formula, space group, functional, DOS within ~0.2 eV of E_F [states/eV per atom]
Co2NiSi6, "P-3m1, trigonal", GGA-PBE, 0.240